Simulation summary

According to r2SCAN, cubic NpMn2 [#227] has a net moment of 0.62 μB per atom. In experiments on it, the saturation moment per atom is 0.133 μB (Laves phase, polycrystal, 5 K, extrapolated to saturation). At the PBE level, orthorhombic UVB4 [#65] shows a volume of 9.9 Å³ per atom. At the r2SCAN level, PrMgZn2 [Fm-3m] (remark: 4f moments left out) shows a net moment of 0.00 μB per atom. According to r2SCAN, monoclinic Fe3O4F [#15] has a density of 4.90 g/cm³, an energy above competing phases of 54 meV/atom and a cohesive energy of 5.07 eV/atom. At the PBE level, orthorhombic Cr2VO3Cl3 [#59] shows a net moment of 0.00 μB per atom. According to HSE06+D3, As2O3 [R3m] has a net moment of 0.00 μB per atom. At the r2SCAN level, orthorhombic MgMn4GeAs2 [#39] shows a largest atomic moment of 4.08 μB, a magnetisation of 0.00 T and a lead of parallel spins over the best other order of -370 meV per magnetic atom. According to PBE+U, monoclinic FeF2 (iron(II) fluoride) [#12] has a largest atomic moment of 3.44 μB, a magnetisation of 0.40 T and a lead of parallel spins over the best other order of -22 meV per magnetic atom. Experiment gives FeF2 (P42/mnm) an ordered moment of 4 μB (for Fe, 23 K). Experiment gives FeF2 (amorphous) a saturation moment per atom of 1.3 μB (film, approximate; saturated at high field, below 21 K, magnetization). According to r2SCAN, tetragonal ThMnPdSi2 [#131] has a volume of 17.7 Å³ per atom. According to r2SCAN+U, orthorhombic NiCoMnO4 [#74] has a calculated least direct gap of 1.20 eV. According to r2SCAN+rVV10, triclinic Tl6InAs3 [#2] (NM calculation) has an energy of formation of -0.05 eV per atom. At the r2SCAN level, tetragonal thallium indium diselenide shows a density of 6.86 g/cm³, an energy above competing phases of -41 meV/atom and a cohesive energy of 3.06 eV/atom. When TlInSe2 (I4/mcm) is measured, the density is 7.18 g/cm³ (tetragonal, single crystal, 293 K). According to r2SCAN+rVV10, Fr4SnPo2Se [C2/c] has a density of 6.26 g/cm³ and an energy above competing phases of 51 meV/atom. According to r2SCAN, LiCuPaO4 [Imma] has a density of 6.55 g/cm³ and a cohesive energy of 5.82 eV/atom. According to HSE06, rhombohedral SrMg4GeSb2 [#166] has a calculated band gap of 0.95 eV. According to PBE, Ti7B10N2 [R-3m] has an energy of formation of -1.19 eV per atom. According to r2SCAN, trigonal CaMg2P2 [#164] (NM calculation) has a volume of 21.6 Å³ per atom. According to PBE, triclinic CaHfSiO5 [#2] has a density of 5.20 g/cm³, an energy above competing phases of 7 meV/atom and a cohesive energy of 6.74 eV/atom. At the r2SCAN level, LaAuO2 [R-3m] shows a density of 7.88 g/cm³ and an energy above competing phases of 60 meV/atom. At the r2SCAN level, monoclinic Gd6ReC3 [#12] shows a density of 8.53 g/cm³, an energy above competing phases of 319 meV/atom, a cohesive energy of 5.47 eV/atom and a states at Fermi level of 0.49 per eV per atom. At the HSE06 level, Cs2Tl2SI2 [I4/mmm] shows a calculated band gap of 1.03 eV. At the r2SCAN level, tetragonal KCu2F6 [#141] shows a largest atomic moment of 0.98 μB, a magnetisation of 0.00 T, a size of the spin polarisation at Fermi level of 0.0 % and a lead of parallel spins over the best other order of -42 meV per magnetic atom. At the r2SCAN level, tetragonal AuInGa [#129] shows a net moment of 0.00 μB per atom. According to r2SCAN, alpha-Sr2VO4 (remark: the magnetic order is undecided) has a largest atomic moment of 0.79 μB, a magnetisation of 0.13 T, a size of the spin polarisation at Fermi level of 99 % and a lead of parallel spins over the best other order of 0.0 meV per magnetic atom.